{"compound": "TiRh₂", "space_group": "Cmmm, No. 65", "system": "spin-orbit: if heavy", "method": "phonons alone in r²SCAN, at 300 K", "phonon contribution to the electrical resistivity at room temperature at the r2SCAN level, with any spin-orbit coupling (SOC) correction included [micro-ohm cm]": 20.00, "electron MFP at room temperature (r²SCAN, incl. SOC correction if any) [nm]": 5.7}
{"compound": "Ti₅O₂", "space_group": "C2/m, No. 12", "system": "spin-orbit: if heavy", "method": "phonons alone in r²SCAN, at 300 K", "phonon contribution to the electrical resistivity at room temperature at the r2SCAN level, with any spin-orbit coupling (SOC) correction included [micro-ohm cm]": 62.77, "electron MFP at room temperature (r²SCAN, incl. SOC correction if any) [nm]": 3.5}